DFT results

r2SCAN meta-GGA predicts that the F-La pair (F_O–La_Hf) in m-HfO₂ (charge -2, on the O site with 3 Hf at 2.04 to 2.14 Å) (remark: such values missed their lab check, which had only other elements; the frozen core may make Hf's shifts 10 to 20% too large) has an initial-state Hf 4f binding-energy shift from the perfect crystal (one atom 2.4 Å from the defect's centre) of -0.44 eV, an initial-state Hf 4f binding-energy shift from the perfect crystal (one atom 2.5 Å from the defect's centre) of -0.56 eV, an initial-state Hf 4f binding-energy shift from the perfect crystal (one atom 3.4 Å from the defect's centre) of -0.26 eV and an initial-state Hf 4f binding-energy shift from the perfect crystal (one atom 4.0 Å from the defect's centre) of -0.53 eV.